Formula, Symmetry, System, Theory, net magnetization [μB/atom]
Cs2LiCrH6, P-3m1, spins alternating (10-10) planes, HSE06, 0.00